With RPBE//r2SCAN+rVV10, we obtain for the etch step *Ga + *NH2 + HF(g) → *Ga-F + NH3(g) (HF turning NH2 into NH3; once the site has reacted with 1 HF) on GaN(10-10) facet whose top Ga atoms each carry one NH2 and whose top N atoms each carry one H (A_cell = 0.99 nm²) (remark: not checked against measurements; a barrierless path may exist; a higher saddle may lie on the way; a lower path may exist; the saddle covers only a later part of the step; the saddle covers only part of the step; the saddle may be that of another motion) an E(TS) − E(adsorbed products) of 0.81 eV. With HSE06-D3(BJ)//r2SCAN+rVV10, we obtain for the etch step (*N)2(*NH)Si(OH) + HF(g) + NH3(g) → (*N)(*NH)SiF(OH) + *NH + NH3(g) (HF breaking the Si-N back bond (to *N), with NH3 as the proton's relay) on OH/NH-terminated β-Si3N4(0001) (6.0 OH/nm², 6.0 NH/nm²) (A_cell = 1.50 nm²) (remark: r2SCAN+rVV10 missed its lab check on barriers; a higher saddle may lie on the way; the saddle covers only a later part of the step; the saddle covers only part of the step; the surface is metastable, as it has a lower form) an E(TS) − E(adsorbed products) of 0.43 eV.